DFT results

| formula | case | functional | remark | mixing energy relative to isostructural MoS2 and WS2 sheets [meV/atom] |
|---|---|---|---|---|
| Mo3WS8 | free-standing 2D crystal | HSE | doubtful: it includes the strain energy of another functional's geometry | -1.649 |